DFT results

formula	system	theory	remark	hop length [Å]	max. net displacement of a matrix atom in the diffusion jump [Å]	barrier height of that single hop above the higher of its two minima, at coarser numerical settings [eV]	Em of that single hop from its lower-energy site (coarser settings) [eV]
low-density amorphous form of SiO2	one Kr atom, at one cell's bottleneck, in a ring of 9 Si and 9 O atoms, centred 2.76 Å from the nearest atom of the undisturbed glass, closest contact Kr to O 2.98 Å	r2SCAN+rVV10	the glass is a bond-switching model	4.9	0.1	0.20	0.32